First-principles data

Task: estimate the PBEsol on HSE06 geometries result for O on N's site next to Zr on Al's site in wurtzite AlN (P63mc) (charge 0, spin 1, about Cs symmetry, nucleus: Al with 4 N at 1.84 to 1.90 Å, 3.26 Å from the atom with the most spin, mean of 2 alike) (remark: the ground state is unsure; the isotropic part lacks core polarization).
Answer: a_iso(²⁷Al) 14.2 MHz and ²⁷Al dipolar hyperfine coupling b (A∥ = a_iso + 2b) 0.81 MHz

Task: estimate the rev-vdW-DF2 result for the band of the Zr-O stretch of OH bonded to Hf and Zr (one mode per cell) at the reacting site after the step O-HfCl3* + H2O → O-HfCl2(OH)* + HCl (earlier: HfCl4 binds at O-H and loses Cl as HCl) on hydroxylated (1̄11) face of monoclinic-phase ZrO₂ with bridge-bonded OH at an areal density of 4.5 nm⁻² (lateral cell size 1.3 nm²) (remark: not checked against measurements; the product may have lower forms; less sure, as it couples to atoms that were held).
Answer: IR band intensity per simulation cell (electric field along the surface normal) 7.7 km/mol

Q: What does rev-vdW-DF2 give for the reaction Al(CH3CH(CH2)CH3)2(MeCp)* → Al(CH3CH(CH2)CH3)(MeCp)* + CH3CH(CH2)CH3* on Al-terminated D023-ZrAl3(110)?
A: The aluminum-carbon distance in the activated complex (bond being broken) is 2.49 Å, the imaginary frequency of the transition state (magnitude, rigid slab) is 103 1/cm, the net atomic Bader charges summed over the adsorbate in the transition state is -0.94 e and the ΔZPE‡ (forward) is -0.01 eV.

Task: estimate the rev-vdW-DF2 on r2SCAN+rVV10 geometries result for one H2O molecule in amorphous Hf2Si2O5N2 (at one cell's lowest site, centred 2.21 Å from the nearest atom of the undisturbed glass, closest contact H to O 1.48 Å) (remark: not checked against measurements; a learned potential made the glass; for the intact gas, which may also react with the glass).
Answer: insertion energy (from the gas phase, negative when bound) -1.09 eV

Task: estimate the r2SCAN result for decohesion at a (100) layer of germanium atoms substituting for molybdenum in cubic Mo (Im3̄m, no. 229) (Ge coverage 2.52 atoms nm⁻² or 1 per 4 primitive 1×1 cells, no net cell charge, cleavage through a 1.58 Å interlayer gap) (remark: not checked against measurements; r2SCAN probably overstates the clean faces' magnetism).
Answer: relaxed work of separation W_sep (both surfaces combined) 6.00 J m-2

Q: What does r2SCAN-D4/SMD//B3LYP-D4 give for the aqueous oxidation of the Ge-H bond of Ge(GeH3)3-H (a cluster model of germanium) by peracetic acid with HF (3 extra explicit H2O, preassociated etchant at 1 mol/L, concerted oxidation) (remark: this method missed its lab check; the change with temperature is unreliable; B3LYP-D4 and ωB97M-V disagree, so the saddle may be misplaced; ωB97M-V's barriers for Ge and SiGe are far above those from measured etch rates)?
A: The log10 of the Eyring rate constant per bond (s⁻¹) at 80 °C and 1 M preassociated etchant is 2.8.

Task: estimate the RPBE result for boundary diffusion of the substitutional-Si/Ni-site-vacancy pair along the Σ3 (112) symmetric tilt boundary with [11̄0] tilt axis in CsCl-type NiAl (remark: not checked against measurements; the defect's lowest form includes an antisite, and might come apart; a path might leave an antisite behind; a lower path may exist).
Answer: migration energy barrier in the [11̄0] direction 1.95 eV, migration energy barrier in the [111̄] direction 2.40 eV, migration barrier along the easiest direction, referenced to bulk -0.16 eV and migration barrier in the easiest direction minus the bulk's, plus the segregation energy -0.82 eV

Q: What does r2SCAN+rVV10 give for a surface Si atom (bonded to 3 Si, and to Zr of the adsorbate; 0.3 Å above the adsorbate-free surface's top heavy atom) beside reacted ZrCl4 (split into Cl3Zr (on Si) and Cl (on Si)) on (2×2) adatom and rest-atom reconstruction of bare Si(111) (at a coverage of 0.65/nm²) (remark: the real surface's full reconstruction is left out; other products may be lower)?
A: The shortest Si–Si bond length is 2.45 Å, the longest Si–Si bond length is 2.57 Å and the length of the Si-Zr bond to the adsorbed species is 2.74 Å.

Task: estimate the r2SCAN ΔSCF result for an O atom (neighbours Ga at 1.90 Å (which has 4 O), Ga at 1.91 Å (4 O), In at 2.31 Å (7 O), In at 2.63 Å (5 O); 2.82 Å from the defect) at an O vacancy holding two H (charge 0; as two H on metals; the missing O was bonded to 2 In and 2 Zn; nearest metals In at 2.0 Å, Zn at 2.0 Å, Zn at 2.2 Å, In at 2.7 Å and Ga at 3.3 Å) in amorphous InGaZnO₄ cooled from the melt at 3 K/ps (remark: not checked against measurements; a learned potential made the glass).
Answer: ΔBE(O 1s) relative to the O mean in the defect-free film 0.25 eV

Task: estimate the r2SCAN+rVV10 result for ZrCp(NMe2)3 adsorbed on GaN(0001), with OH on three in four of the top Ga atoms and H2O on the rest (coverage 0.95 per nm², intact) (remark: the slab has an unscreened polarization field; the surface is metastable, as it has a lower form).
Answer: surface deformation energy 0.10 eV, adsorbate strain energy (distortion/interaction analysis) 0.11 eV, interaction energy of the deformed adsorbate and surface -1.04 eV and adsorption energy contribution from nonlocal vdW correlation -0.67 eV

Q: What does r2SCAN + one-dimensional multiphonon theory with HSE06 coupling give for the Va_O-F_O associate in α-quartz SiO₂ (μ_tot(q = 0) = 1 μB, μ_tot(q = -1) = 0 μB, q = -1 in a metastable atomic configuration) (remark: such values missed their lab check badly, and real capture can be far faster)?
A: The direct MPE electron capture cross section at 300 K (initial charge 0) is 3.2e-16 cm².

Task: estimate the HSE06 result for O-vacancy defect near the interface between HfSiO₄ and Si(001) (2.7 Å into the amorphous HfSiO₄ film, measured from interface 1 (top (001) surface of Si in contact with HfSiO₄), mixed-coordination site (2 Hf, 1 Si)) (remark: one site in one model).
Answer: total spin moment in charge state 0 0.00 Bohr magnetons and min. Si-Hf distance across vacancy (charge state 0) 3.09 Å

Q: What does HSE06 give for Rh_Mg in B1 MgO (charge -1, spin 1, about Oh symmetry, nucleus: Rh with 6 O at 2.28 Å, part of the defect and with the most spin) (remark: transition-metal guests' couplings missed their lab check; the orbital term is left out, and may be large)?
A: The rhodium-103 principal hyperfine constant smallest in magnitude is 70.2 MHz, the ¹⁰³Rh principal hyperfine coupling of intermediate magnitude is 70.2 MHz, the rhodium-103 principal hyperfine constant largest in magnitude is 70.2 MHz and the core-polarization part of the isotropic ¹⁰³Rh hyperfine coupling is 16.2 MHz.

Q: What does r2SCAN give for the fcc Rh Σ5(001) twist GB with Ag solute (on Rh sites, solute coverage 2.77 atoms/nm²)?
A: The d_min(Ag-Rh) is 2.78 Å, the Bader charge of the Ag solute is 0.08 e and the GB expansion along the plane normal, referenced to the clean GB is 0.05 Å.

Task: estimate the optB88-vdW on rev-vdW-DF2 geometries result for an ordered monolayer of the sulfonic acid C4H10O3S (R-SO3H → RSO3* + H*, R = butyl, H* on a surface anion) on clean (110) facet of RuO₂ (remark: this kind of calculation missed its lab check; r2SCAN+rVV10's magnetism here may be an artefact; at one density or more, not every molecule is bonded to the surface; at one density or more, without spin, though the layer may be magnetic).
Answer: surface density that minimises the energy per adsorbed molecule (2.55, 3.4 and 5.1 compared) 2.55 molecules/nm²

Task: estimate the r2SCAN result for vacancy-assisted diffusion of substitutional P on N sites in WC-type TaN (path: the lowest for long-range travel within one plane) (remark: a rival form or path lies close; a doubtful electronic state; not checked against measurements).
Answer: pressure derivative of the migration barrier, dE_m/dP 1.6 Å^3, ∂Em/∂ε_biax in the (001) plane, tensile strain positive -112 meV/%, lowest (signed) strain coefficient of the migration energy among orientations, under uniaxial tension along [100] -77 meV/% and (∂Em/∂ε)_max over orientations, uniaxial stress along [100], tension positive 34 meV/%

Q: What does LAK on r2SCAN geometries give for a Zn atom (bonded to 4 O; 3.19 Å from the defect) at interstitial H (charge -1; as H on metal; nearest metals Zn at 1.6 Å, Zn at 1.7 Å, Zn at 2.8 Å, Zn at 3.1 Å and Zn at 3.2 Å) in amorphous In-Zn mixed oxide with a molar In-to-Zn ratio of 1:3 (remark: such values missed their lab check; a learned potential made the glass; usually not the lowest form at this charge; includes a lasting rearrangement of the glass)?
A: The ⁶⁷Zn quadrupole coupling constant (C_Q) is 11.9 MHz.

Q: What does PBEsol give for the band of the O-H stretch of weakly hydrogen-bonded OH bonded to Al and Hf (one mode per cell) at the reacting site after the step O-H* + AlEt3 → O-AlEt2* + C2H6 on hydroxylated monoclinic HfO₂(1̄11) slab carrying 2.3 bridging and 2.3 terminal OH groups per square nanometer (lateral cell size 1.3 nm²) (remark: such values missed their lab check in r2SCAN+rVV10; the product may have lower forms)?
A: The harmonic frequency ω is 3580 1/cm.

Task: estimate the HSE06 result for extra N atom at an interstitial site near the amorphous HfO₂/amorphous In₃GaZn₂O₈ interface (0.6 Å into the amorphous In3GaZn2O8 from interface 2, bonded to 2 O at charge +3, bonded to 2 Hf + 1 In + 1 O at charge -1) (remark: one site in one model; the glass itself may hold the carrier; includes a wider rearrangement of the stack; not converged with the cell's size; this method missed its lab check).
Answer: trap energy ET − EV for the +3/+2 transition, with respect to the a-In₃GaZn₂O₈ valence band 1.42 eV, depth of the (+3/+2) defect level below the conduction band edge of amorphous In₃GaZn₂O₈ 0.84 eV, trap energy ET − EV for the +3/+2 transition, with respect to the a-HfO₂ valence band 1.41 eV, depth of the (+3/+2) defect level below the conduction band edge of amorphous HfO₂ 4.15 eV, trap energy ET − EV for the +2/+1 transition, with respect to the a-In₃GaZn₂O₈ valence band 1.94 eV and depth of the (+2/+1) defect level below the conduction band edge of amorphous In₃GaZn₂O₈ 0.33 eV

Q: What does r2SCAN ΔSCF on r2SCAN+rVV10 geometries give for a C atom (in a molecule with no bond to the surface; bonded to H, O and 2 C) of intact adsorbed iPrOH on amorphous Si3N4 with 4.3 NH2 and 4.3 NH per nm² (coverage 0.86 per nm²) (remark: its lab check passed, but had no case like this; one small patch, and a learned potential made the glass; the surface is metastable, as it has a lower form)?
A: The binding energy Eb of the carbon 1s level with respect to the vacuum level of the surface without adsorbates (calibrated to one measured line) is 290.78 eV.

Q: What does r2SCAN give for Hf₀.₅Zr₀.₅O₂ (polar orthorhombic Pca2₁) doped with Sr on 3.12% of the cation sublattice and charge-balanced by vacancies on 1.56% of O sites ((001) film, +1% biaxial strain, one Zr₁₆Hf₁₅SrO₆₃ SQS, lowest-barrier unconstrained switching path found, 32 f.u.) (remark: not checked against measurements)?
A: The ferroelectric switching barrier is 23.0 meV per formula unit.

Q: What does PBEsol give for the Ti (112̄1)[11̄00] STGB (hcp) (pulled perpendicular to the grain boundary at fixed cross-section and 0 K, 36-site bicrystal cell, 5.1 Å across at minimum, grains 13 Å thick, energy cutoff of 520 eV) (remark: not checked against measurements; a lower structure of the boundary may exist; the cell's two boundaries interact)?
A: The last normal stress before it first gives way is 18.4 GPa.

Task: estimate the rev-vdW-DF2//r2SCAN+rVV10 result for CF2 adsorbed on chlorinated α-Al2O3(0001), with 5.1 terminal Cl and 5.1 bridging OH per nm² (coverage 0.73 per nm², intact) (remark: not checked against measurements; at best metastable, as a reacted form is lower in r2SCAN+rVV10; a bond of the surface opens).
Answer: adsorption energy, negative when adsorption is favourable -0.62 eV

Q: What does r2SCAN molecular dynamics give for the recoil ejection of O from the surface of initially adsorbate-free Al(110) slab with O added at an areal density of 8.9 nm⁻² (11.0 eV primary knock-on atom O in the topmost position, 2 O–Al bonds to the slab, directed along the normal toward vacuum, 0.90 nm² cell, 0 K, one simulation)?
A: The elevation of O relative to its starting height at an elapsed time of 4.78 fs is 0.54 Å, the elevation of O relative to its starting height at an elapsed time of 10.17 fs is 1.07 Å, the elevation of O relative to its starting height at an elapsed time of 15.67 fs is 1.51 Å, the elevation of O relative to its starting height at an elapsed time of 23.82 fs is 2.03 Å, the elevation of O relative to its starting height at an elapsed time of 33.53 fs is 2.54 Å and the elevation of O relative to its starting height at an elapsed time of 45 fs is 3.04 Å.

Q: What does HSE06 give for the Hᵢ-S_N associate in zinc-blende BN (charge +1, spin 1/2, about Cs symmetry, nucleus: B with 1 H at 1.34 Å, 2 N at 1.46 Å and 1 S at 1.72 Å, with the most spin) (remark: this charge is never the stable one; in a test radical the isotropic part was over 25% off the all-electron value)?
A: The a_iso(¹¹B) is 53.3 MHz and the dipolar hyperfine coupling T of ¹¹B (A∥ = a_iso + 2T) is 44.3 MHz.

Q: What does LAK + Landauer transport give for H at the Σ11 (332)[11̄0] STGB in fcc Cu (interstitial site, solute coverage 3.34 atoms/nm²) (remark: the same calculation in r2SCAN missed its lab check on pure metals' clean boundaries; may not be converged)?
A: The excess specific resistance relative to the clean boundary is 0.086 fΩ m², the RA product is 0.272 fΩ m², the mean reflection coefficient for electrons is 23.4 % and the areal Landauer conductance is 0.8589 ×10¹⁵ S/m².

Q: What does r2SCAN give for a Ga atom (bonded to 4 O; to 5 O without the defect; 2.66 Å from the defect) at an O vacancy holding two H (charge +2; as one H on metal and a hydroxyl; the missing O was bonded to 1 In, 2 Ga and 1 Zn; nearest metals Ga at 1.7 Å, Zn at 2.0 Å, In at 2.2 Å, Ga at 2.9 Å and In at 3.8 Å) in amorphous oxide with a metal composition of In:Ga:Zn = 2:1:1 (remark: such values missed their lab check; a learned potential made the glass)?
A: The ⁷¹Ga C_Q is -28.7 MHz and the electric-field-gradient (EFG) asymmetry η is 0.53.

Task: estimate the HSE06 result for the Sn_Zn-Ag_Zn associate in B4 ZnO (charge +2, spin 1/2, about C1 symmetry, nucleus: Zn with 4 O at 1.94 to 2.00 Å, 3.05 Å from the atom with the most spin) (remark: the isotropic part lacks core polarization).
Answer: ⁶⁷Zn Fermi contact parameter a -9.43 MHz and ⁶⁷Zn anisotropic hyperfine constant b (A∥ = a + 2b) -1.34 MHz

Q: What does PBEsol give for the band of the Ge-H stretch of GeH bonded to three Ge (2 modes per cell) at the reacting site after the step B2H6(g) → BH3* + BH3(g) (at two bonded surface atoms (bare Ge and bare Ge)) on H-terminated Ge(110) (apart from the reaction site) (lateral cell size 1.4 nm²) (remark: the product may have lower forms)?
A: The harmonic band position averaged over modes with intensities as weights is 1988 1/cm.

Task: estimate the r2SCAN+rVV10 result for a neutral Sb atom on N's site in bare GaN(101̄0) surface (1.32 nm² slab cell) (remark: this method missed its lab check).
Answer: energy change on moving the atom from the sixth layer to the top layer -5.51 eV and energy change on moving the atom from the sixth to the fourth layer -0.22 eV

Task: estimate the rev-vdW-DF2 result for Ir substituted for one Ti atom 4.2 Å below the TiN(100) surface.
Answer: vertical position of Ir above the clean surface's outermost atoms -4.34 Å, shift of Ir from its lattice site 0.10 Å, distance between Ir and the closest N atom 2.10 Å, distance between Ir and the closest Ti atom 2.96 Å, Ir Bader charge 0.76 e and max. host atom displacement 0.16 Å

Task: estimate the r2SCAN+rVV10 result for a lone Cu adatom at a step of Au(100) whose edge runs along a close-packed row (remark: this method missed its lab check on metal adatoms).
Answer: adsorption energy at the step foot, relative to the free atom (negative = bound) -3.788 eV